Calculations on Ge: germanium with 1 O, 2 P and 1 H added, and 2 Ge removed, in charge state +1, structure bf7f1d with PBEsol yield a total energy change from the initial state of 0.28 eV.
Calculations on manganese aluminum silicide (MnAlSi) (Fdd2) with r2SCAN meta-GGA yield a theoretical density of 4.93 g/cc, an energy above the convex hull of competing phases of 61 meV per atom and an energy of cohesion of 4.09 eV atom⁻¹.
Calculations on LiLa2Rh2 (P4/mbm) with r2SCAN meta-GGA (remark: the magnetic order is undecided) yield a net magnetic moment μ of 0.1 μ_B/atom.
With r2SCAN meta-GGA, we obtain for melilite-type Ba2ZnGe2OS6 an enthalpy of formation of -1.5 eV atom⁻¹.
With r2SCAN meta-GGA, we obtain for CsLiCl2 (P4/nmm) a high-frequency dielectric constant ε∞ (r2SCAN) of 2.53.
With DFT (PBE), we obtain for the (001) surface of CsOs4P3 (P4/mmm) (another cut) a surface energy γ of 0.5 J/m2.
Calculations on the (105) surface of YPtGe2 (Immm) with r2SCAN meta-GGA (remark: on (105), nearest to Pt and Y) yield a final-state energy for CH4 dissociation onto adjacent sites (r2SCAN) of 1.31 eV.
Calculations on ordered Ba0.5Sr0.5H2 (Pmc2_1) with HSE06 hybrid DFT yield a computed lowest direct bandgap of 4.52 eV.
Calculations on Sc3Te4Cl (C2/m) with r2SCAN+rVV10 yield a theoretical density of 4.49 g/cc, an energy above the convex hull of competing phases of 56 meV per atom and an energy of cohesion of 4.56 eV atom⁻¹.
Calculations on BeAlBO4 (R3) with r2SCAN meta-GGA yield a theoretical density of 3.07 g/cc and an energy of cohesion of 6.49 eV atom⁻¹.
With r2SCAN+rVV10, we obtain for lanthanum indium telluride (La4InTe3) (Pm-3m) a computed band gap of 0.0 eV.
With HSE06+D3, we obtain for WSI (F-43m) an atomic volume of 22 Å3/atom.
Calculations on barium strontium copper silicide (BaSrCuSi) (Pmmn) with r2SCAN meta-GGA yield a theoretical density of 4.50 g/cc, an energy above the convex hull of competing phases of 68 meV per atom, an energy of cohesion of 3.39 eV atom⁻¹ and a DOS(EF) of 0.55 per eV per atom.
Calculations on a (001)-oriented intermetallic BaHf2Pd2 surface (I4/mmm) with r2SCAN meta-GGA yield a work function φ of 2.1 eV.
With RPBE, we obtain for a (112)-oriented CaRu2GeN surface (Cmcm) an adsorption energy of atomic nitrogen at the GGA-RPBE level of -0.53 eV.
Calculations on DyMgPd (P-62m) with r2SCAN meta-GGA yield an enthalpy of formation of -0.7 eV atom⁻¹.